Calculations on the (110) twin boundary in monoclinic HfO₂ with Zr substituted on a Hf site (charge 0, one solute atom per 1.15 nm²) with GGA-PBEsol (remark: not checked against measurements) yield a segregation energy from a substitutional site in bulk HfO2 (negative if bound) (most stable site) of -0.03 eV.